r²SCAN run on Li2MgZrO4 (I-4m2) finished: volume = 9.9 Å³/atom
r²SCAN run on TlScSiS4 (P21/m) finished: electron mass (at 16° from a) = 0.95 m_e, electron mass (along b) = 1.1 m_e, electron mass (at 16° from the normal to the ab plane) = 4.6 m_e
r²SCAN run on Sr2Pd15Au2 (R-3m) finished: plasma frequency = 2.74 eV, rms Fermi velocity = 2.12 ×10⁵ m/s, resistivity times mean free path = 16.5 ×10⁻¹⁶ Ω m², lowest plasma frequency = 2.38 eV, highest plasma frequency = 2.90 eV, resistivity times mean free path along best axis = 15.5 ×10⁻¹⁶ Ω m²
r²SCAN run on V2CoPt (P4/mmm) finished: volume = 12.9 Å³/atom
r2SCAN shifted to the HSE06 gap run on Li2PdF4 (P21/c) finished: refractive index at 589 nm (at 25° from a) = 1.57, refractive index at 589 nm (at 29° from c) = 1.68, refractive index at 589 nm (along b) = 1.70
r²SCAN run on K2(ClF4)(HF2) (P-1) finished: volume = 15.1 Å³/atom
r²SCAN run on Y4As2PSe (P2/m) finished: nearest neighbours (Y–As) = 2.85 Å, nearest neighbours (Y–P) = 2.85 Å, nearest neighbours (Y–Se) = 2.92 Å
r²SCAN run on Sr2MgNi4Sn3 (P-4m2) finished: nearest neighbours (Ni–Sn) = 2.55 Å, nearest neighbours (Mg–Ni) = 2.61 Å, nearest neighbours (Sr–Ni) = 3.34 Å
r²SCAN run on WCoP (Pnma) finished: states at the Fermi level = 0.37 per eV per atom
r2SCAN+rVV10 run on C22H26F4I2N4O2 (P-1) finished: electrons per atom (filled shells, N 2p) = 3.7, band centre from the valence band top (filled shells, N 2p) = -4.49 eV, electrons per atom (filled shells, I 5p) = 4.9, band centre from the valence band top (filled shells, I 5p) = -0.64 eV, electrons per atom (filled shells, F 2p) = 5.2, band centre from the valence band top (filled shells, F 2p) = -5.59 eV
r2SCAN + SOC run on C12H36AgBiI12N4 (P-1) finished: valence spin splitting = 0.00 meV, valence spin splitting coefficient α = 0.00 eV Å, conduction spin splitting = 0.00 meV, conduction spin splitting coefficient α = 0.00 eV Å
r²SCAN run on CaTi2Al20 (Fd-3m) finished: unscreened plasma energy of free electrons = 2.95 eV, lowest plasmon = 15.78 eV, plasmonic quality −ε1/ε2 at 633 nm = 0.56, sunlight absorbed by an opaque piece = 26 %, daylight through a 10 nm film = 12 %, mean interband ε2 from 800 to 2500 nm = 94